Calculated properties

Formula, Symmetry, Theory, Result
CsDy2CuS4, "Cmcm, orthorhombic", r²SCAN, d_NN(Cu–S) 2.33 Å; d_NN(Dy–S) 2.70 Å; d_NN(Cs–S) 3.32 Å
Y2Rh3Zn, "P6_3/mmc, hexagonal", r²SCAN, d_NN(Rh–Zn) 2.57 Å; d_NN(Y–Rh) 2.96 Å
CsNa2SbO4, "I-42m, tetragonal", r²SCAN, d_NN(Sb–O) 1.89 Å; d_NN(Na–O) 2.39 Å; d_NN(Cs–O) 2.95 Å
Ce6Pd6P17, "I-43m, cubic", r²SCAN, shortest P–P distance 2.20 Å; d_NN(Pd–P) 2.35 Å; d_NN(Ce–P) 2.96 Å
Tl2YbP4O12, "I-4, tetragonal", r²SCAN, d_NN(P–O) 1.48 Å; d_NN(Yb–O) 2.47 Å; d_NN(Tl–O) 2.85 Å
Bi4CoFe3O12, P1, r2SCAN+U, d_NN(Co–O) 1.86 Å; d_NN(Fe–O) 1.94 Å; d_NN(Bi–O) 2.26 Å
NaTlO, "Pmmn, orthorhombic", r2SCAN+rVV10, d_NN(Na–O) 2.33 Å; d_NN(Tl–O) 2.36 Å
Ni6PtSb, "P-6m2, hexagonal", r²SCAN, shortest Ni–Ni distance 2.46 Å; d_NN(Ni–Pt) 2.58 Å; d_NN(Ni–Sb) 2.58 Å